Computed values

Compound; Symmetry; Case; Method; Result; experiment
Co; Fm-3m; -; revPBE; net magnetic moment μ 1.62 μB per atom; saturation moment per atom 1.7 μB (close-packed cubic)
ZrSi₄C₃Ge₂; P3m1; -; DFT-PBE; density of states within about 0.2 eV of the Fermi energy 0.290 states/eV per atom; -
Ti₂SrEuO₆; I4̄2m; under biaxial strain of +1% in the (100) plane; MACE-MPA-0 (machine-learned potential); "total energy per atom referenced to zero strain 2.565 meV atom⁻¹; average in-plane stress (tensile positive) 3.314 GPa"; -
ordered AlSe₀.₂₅S₀.₇₅; Pm; -; DFT-PBEsol; formation energy per atom -0.75 eV atom⁻¹; -
antiperovskite GaCr₃N; Pm3̄m; -; DFT-PBEsol; bulk modulus K 262 GPa; -
CdSnS₂; P4mm; at a pressure of 0.5 GPa; DFT-PBEsol; calculated E_gap 0.00 eV; -
germanium monosulfide; R3m; under biaxial strain of -4.5% in the (0001) plane; optB86b-vdW; "total energy per atom referenced to zero strain 26.31 meV atom⁻¹; average in-plane stress (tensile positive) -3.603 GPa"; -
Y3Sc2InN6; P3m1; -; DFT-PBEsol; formation energy per atom -1.57 eV atom⁻¹; -
AgPb4O4Cl; -; sheet, +1% biaxial strain in its plane; DFT-HSE06; EA 2.53 eV; -
VNaKF₆; F4̄3m; +2% (001) biaxial strain, out-of-plane dimension fixed; DFT-PBEsol; net magnetic moment μ 0.11 μB per atom; -
In₇Ni₄Sb; R3m; -; DFT (LDA); volume per atom 18.7 Å³/atom; -
Ga₃InAl₂N₃As₃; P31m; -; MACE-MPA-0 (machine-learned potential); formation energy per atom -0.37 eV atom⁻¹; -